Calculated properties

formula  system  method  remark  φ (uncoated substrate) [eV]
bare Cu(100)  ordered monolayer of the phosphonic acid C2H7O3P (R-PO(OH)2 → RPO3H* + ½ H2, R = ethyl), 3.94 molecules per nm², 1 per cell  optB88-vdW on rev-vdW-DF2 geometries  not checked against measurements; noisy by about 0.05 eV  4.82